Compound, Space group, System, Functional, Remark, Result
hydroxylated (101) face of α-cristobalite SiO₂ with 4.9 OH nm⁻² present as single silanols, -, "band of the C-H stretch of CH3 bonded to N (one mode per cell) at the reacting site after the step O-H* + HfCp(NMe2)3 → O-Hf(NMe2)3* + CpH, 1.6 nm² cell", r2SCAN+rVV10, the product may have lower forms, mean length of the stretching bonds 1.089 Å; Cartesian force constant between the bond's two atoms (along the bond) 30.6 eV/Å²
gaseous Co(SiCl3), -, name: (trichlorosilyl)cobalt, binary-encounter-Bethe (BEB) theory on Hartree-Fock orbitals with an ωB97M-V threshold, not checked against measurements, total electron-impact ionization cross section at 10 eV 0.164 Å²
amorphous InGaZnO_x (In/Ga/Zn molar ratio 2/1/3), -, "In atom (bonded to 4 O; to 6 O without the defect; 2.69 Å from the defect) at an O vacancy (charge +2; the missing O was bonded to 3 In and 1 Zn; nearest metals In at 2.1 Å, In at 2.4 Å, In at 2.7 Å, Zn at 2.8 Å and Zn at 3.4 Å)", r2SCAN, "not checked against measurements; a learned potential made the glass; includes a lasting rearrangement of the glass; without the cell's charged background, about 0.2 eV higher per unit of positive charge; with the core hole its sign may differ", initial-state In 1s binding-energy shift (relative to its element's mean in the defect-free film) -0.20 eV; initial-state In 1s binding-energy shift (relative to the same atom without the defect) 0.06 eV
O vacancy in amorphous In2O3 (in cells of 150 atoms), -, "mean over sites, Fermi level at the conduction band minimum, against ½O2", HISS, a learned potential made the glass; not checked against measurements, formation energy (charge +2) 2.36 eV
baddeleyite (zirconia), -, "point defect Ge_Zr, neutral", r2SCAN, -, on-site force constant of Ge (softest direction) 16.1 eV/Å²; on-site force constant of Ge (intermediate direction) 21.5 eV/Å²; on-site force constant of Ge (stiffest direction) 25.0 eV/Å²
monoclinic HfO2, P21/c, "Si on Hf's site next to interstitial Li, in its lowest form at each charge", r2SCAN, not checked against measurements, "relaxation volume (charge +1, Fermi level at the valence band top) -4.3 Å³; relaxation volume (charge +1, Fermi level at the conduction band bottom) -3.5 Å³; slope of the formation energy with tensile biaxial strain in the (001) plane (charge +1, Fermi level at the valence band top) 241 meV/%; slope of the formation energy with tensile strain under uniaxial stress along [100] (charge +1, Fermi level at the valence band top) 87 meV/%"
"chlorinated α-Al₂O₃(0001) (5.1 nm⁻² terminal Cl, 5.1 nm⁻² bridging OH)", -, "reaction O-H* + ZrCl4 → O-ZrCl3* + HCl (first ligand exchange), 1.37 nm² cell", HSE06-D3(BJ)//r2SCAN+rVV10, not checked against measurements; includes a rearrangement after desorption, desorption energy of the gaseous product -0.26 eV
β-Si₃N₄ (101̄0) with surface densities of 4.5 nm⁻² for NH₂ and 4.5 nm⁻² for NH, -, "intact adsorbed ZnEt2, coverage 0.76 per nm²", r2SCAN on r2SCAN+rVV10 geometries, -, shift of the vacuum level by the adsorbate (relative to the adsorbate-free surface) 0.20 eV
product complex of the gas-phase ligand exchange Ti(N(CH3)2)2Cl2 + Al(CH3)3 → Ti(N(CH3)2)(CH3)Cl2 + Al(N(CH3)2)(CH3)2, -, singlet, ωB97X-D3(BJ), -, entropy at 298 K and 1 bar relative to the separated reactants -235.6 J/(mol K); N-Al distance (additional bond between the two reactants) 1.94 Å; N-Al Mayer bond order (additional bond between the two reactants) 0.56; total Hirshfeld charge on the first reactant's atoms 0.03 e
gaseous Rh(OH)Cl2, -, -, r2SCAN-D4//ωB97X-D3(BJ), a ground state's spin is unsure, energy of the triplet relative to the singlet -3.7 kJ/mol
alpha-beryllium oxide, -, "V_Be–Hᵢ center, charge 0, C1 symmetry", HSE06 at r2SCAN's lattice, -, bond length H-O (at the defect) 0.987 Å; distance H···O (to the nearest acceptor that the defect's H faces) 2.018 Å
the transition state of the gas-phase protolysis BBr(OH)2 + H2O → B(OH)3 + HBr, -, singlet path, ωB97X-D3(BJ), -, magnitude of the imaginary frequency 308 cm-1; total Hirshfeld charge on the first reactant's atoms -0.26 e
4H-silicon carbide, -, "B_C–Ge_Si center, 4H polytype, charge +1, spin 1, on the hexagonal site of Si and the quasi-cubic site of C, about C1 symmetry, nucleus: Si with 3 C at 1.87 to 1.88 Å and 1 B at 2.00 Å, 2.0 Å from the atom with the most spin", r2SCAN on HSE06 geometries, the ground state is unsure, net spin on the atom (in its Voronoi cell) 0.061 electrons
gas-phase ligand exchange between SnH₃Cl and AlH₃ to form SnH₄ and AlH₂Cl, -, -, ωB97X-D3(BJ), -, Sn-Cl distance (reacting bond in the first reactant) 2.32 Å; Sn-Cl Mayer bond order (reacting bond in the first reactant) 0.94; Hirshfeld charge on the Sn in the first reactant 0.45 e; Al-H distance (reacting bond in the second reactant) 1.59 Å; Al-H Mayer bond order (reacting bond in the second reactant) 0.95; Hirshfeld charge on the Al in the second reactant 0.49 e
GaN(11̄00)–SiO₂ interface structure, -, Ga atom (bonded to 1 O at 1.79 Å and 3 N at 1.92 to 1.95 Å; 1.9 Å from the defect's centre; 0.8 Å into the GaN from the interface) at an N dangling bond (backed by three Ga) (charge 0; spin moment 1 μB; 1.0 Å into the GaN from the interface) in a stack, HSE06 ΔSCF, atoms' shifts narrowly missed their lab check; one small model of the interface; the mean of any spin-split line, core-level Ga 2p binding-energy shift (relative to the same atom without the defect) -0.05 eV
In-Ga-O in the amorphous phase (In:Ga at. ratio 1:1), -, "O atom (of a hydroxyl; neighbours Ga at 2.10 Å (which has 5 O), In at 2.19 Å (6 O), In at 2.28 Å (6 O); H at 0.975 Å; 0.98 Å from the defect) at interstitial H (charge +1; as a hydroxyl; nearest metals In at 2.5 Å, Ga at 2.7 Å, In at 2.7 Å, In at 2.8 Å and Ga at 2.9 Å), 1 eV broadening, energy scale calibrated to ZnO's measured peak", r2SCAN with a full core hole, such values missed their lab check; a learned potential made the glass, onset of the O K-edge absorption (where the cross-section reaches 0.25 Mb) 533.80 eV; centroid of the O K-edge absorption (over 528 to 548 eV) 539.40 eV; peak energy of the O K-edge absorption (the only peak) 536.2 eV
Zn₂SiO₄ with an amorphous structure, -, "reaction Si-O + H2 → Si-H + H-O of one molecule with one Si-O bond, at one 1.62 Å bond picked for a low transition state, with the attacked Si bonded to 4 O, and the leaving O to 1 Si and 2 Zn at angles of 120° and 141° to the bond", r2SCAN+rVV10, not checked against measurements; a learned potential made the glass; the search is unsure in glasses with a metal, energy of the molecule beside the bond before it reacts (relative to the free gas and the empty glass) 0.42 eV
gas-phase oxidative addition WCp2 + SiH2Cl2 → W(SiH2Cl)Cp2Cl, -, -, ωB97X-D3(BJ), -, Hirshfeld charge on the W in the first reactant 0.20 e; Si-Cl distance (reacting bond in the second reactant) 2.04 Å; Si-Cl Mayer bond order (reacting bond in the second reactant) 1.18; Hirshfeld charge on the Si in the second reactant 0.35 e
niobium disilicide, P6₂22, "vacancy-mediated tin diffusion, on Si's site, paired with a vacancy of Si, rich limits set by the pure elements or spontaneous vacancies, ignoring other compounds", optB86b-vdW on r2SCAN geometries, the same calculation in r2SCAN missed its lab check; diffusion in real samples may be far faster, activation energy of diffusion with equilibrium vacancies (Nb-rich) 2.14 eV; activation energy of diffusion with equilibrium vacancies (Si-rich) 2.94 eV
the reaction Al(Me-amd)(C2H5)2* → Al(Me-amd)(C2H5)* + C2H5* on Al-terminated RuAl(100), -, "Me-amd: N,N'-dimethylacetamidinate", harmonic transition-state theory on r2SCAN+rVV10//rev-vdW-DF2, the same calculation in rev-vdW-DF2 missed its lab check on barriers, log10 of the reaction probability per collision from the gas (300 °C) -0.5
N diffusion along the coincidence interface of Cu(111) with Ta-terminated trigonal Ta2N(0001), -, "matched at 13:9 surface cells, rotated by 13.9°, Ta2N strained by -1.2% and -1.2%", RPBE, the same calculation in r2SCAN missed its lab check; an idealized interface; some host atoms leave their sites in the lowest form, energy of the interstitial N above the most stable state of N there 0.00 eV
luzonite Ga3AlAs4, P-43m, "Pd on Al's site, an ordered alloy", r2SCAN with HSE06 band edges, "unreliable, as a larger cell changes the relaxation energy greatly", relaxation energy (electron capture at charge 0) 0.16 eV; mean phonon energy (electron capture at charge 0) 20 meV
In-Ga-O in the amorphous phase (In:Ga at. ratio 2:1), -, "O atom (neighbours Ga at 1.84 Å (which has 4 O), Ga at 1.86 Å (5 O), In at 2.05 Å (6 O); 3.53 Å from the defect) at an O vacancy with one H 4.3 Å away (charge -1; as H on metal; the missing O was bonded to 2 In and 1 Ga; the metals nearest to the vacant site are In at 1.8 Å, In at 2.0 Å, In at 2.2 Å, In at 2.3 Å and In at 3.8 Å)", HSE06 ΔSCF on r2SCAN geometries, "not checked against measurements; a learned potential made the glass; it may ionize in a larger cell; metals trap two of the electrons, and in HSE06 such forms are almost never as stable as charge +1; without the cell's charged background, about 0.2 eV higher per unit of positive charge", core-level O 1s binding-energy shift (relative to its element's mean in the defect-free film) -0.50 eV
wurtzite aluminum nitride, P6₃mc, "point defect Cl_N, net spin 0 μB at charge 0 and 1 μB at charge -1", DD-r2SCAN, such values missed their lab check, emission width at 0 K (hole capture at charge -1) 0.55 eV